Calculated properties

rhombohedral As1 Ga2 In2 P3 [R3m, rhombohedral], +1.5% (0001) biaxial strain | GGA-PBEsol | volume 23.9 Å³/atom